r²SCAN+rVV10 gives the (321) surface of Cr3Si-type Mo3Pt a surface energy of 3.3 J/m².